DFT results

Crystal	Space group	Case	measured	Functional	Remark	CBM depth below vacuum [eV]
Ge2N2O(010) slab	Cmc21, No. 36	8.8 Å slab	-	DFT-PBE	-	4.9
Janus SnSSe	P3m1	sheet, 4 layers	-	DFT (LDA)	doubtful	5.2
Sn4GeSeTe4(11-20) slab	R3m, No. 160	6.5 Å slab	-	DFT-PBEsol	-	4.2
WMo2S6 (tungsten molybdenum sulfide)	-	neutral W antisite on the Mo site (W_Mo) in a sheet, 36 atoms per supercell	-	hybrid DFT (HSE06)	-	3.9
WZ InAs(10-10) slab	-	3.7 Å slab	InAs (cubic, F-43m): electron affinity = 4.9 eV	DFT-PBEsol	-	3.7
Ga2SeS	P63mc, No. 186	nanosheet, 2-layer stack	-	PBE+D3(BJ)	doubtful	3.7
GaAlPSb	-	thin (11-20)-oriented layer, ca. 8 Å thick, in the ordered crystal's own setting, outermost Sb sites occupied by N	-	HSE06@PBE	-	3.7
Ga2NP	R3m	(11-20) surface, 7.1 Å film	-	optB88-vdW	-	4.6
skippenite (Bi2Se2Te)	-	nanosheet, 1 layer thick	-	PBE0@PBE	-	4.3
SnO2	P3221	(0001) surface, 10.4 Å film	SnO2 (P42/mnm): electron affinity = 5 eV	hybrid DFT (HSE06)	-	5.2
CdHgTe2	P3m1	(11-20) surface, 6.9 Å film	-	DFT-PBEsol	-	3.9
CaCdZnSb2 (calcium cadmium zinc antimonide)	P3m1, No. 156	(11-20) slab, 4.5 Å slab	-	DFT-PBEsol	-	3.4
SnS2 (tin sulfide)	-	neutral vacancy on the S sublattice (V_S) in a sheet, 36 atoms per supercell	-	DFT-PBEsol	-	5.2
Ga2TeSe	P63mc, No. 186	nanosheet, 4-layer stack	-	PBE+D3(BJ)	doubtful	3.9
GeSiP2	Cm, No. 8	nanosheet, 3-layer stack	-	PBE+D3(BJ)	doubtful	4.4
ferroelectric orthorhombic ZrO2(100) slab	-	13.1 Å slab	ZrO2 (phase not stated): electron affinity = 2.5 eV	rev-vdW-DF2	-	3.9
InBP2(11-20) slab	P3m1, No. 156	3.6 Å slab	-	DFT-PBEsol	-	4.5
thortveitite-type Cd2V2O7(110) slab	-	16.6 Å slab	-	vdW-DF	-	4.6
HgTeWO6(100) slab	P-421m, No. 113	8.0 Å slab	-	HSE06@PBE	-	4.9
Hf3ZrS4Se4	P3m1, No. 156	nanosheet, 1 layer thick	-	HSE06@PBE	-	4.7
HfZrO4 (hafnium zirconium oxide)	P21/m, No. 11	(010) slab, 3.6 Å slab	-	DFT-PBE	-	2.5
1T-SnSe2	P-3m1, No. 164	nanosheet, 5-layer stack	SnSe2 (P-3m1): electron affinity = 5.18 eV (n-type)	DFT (LDA)	-	5.6
YTlBr4	Cmmm	(010) surface, 5.2 Å film	-	DFT-PBE	-	3.1
CdH2O2	P-3m1	sheet, 4 layers	-	r2SCAN+rVV10	-	2.1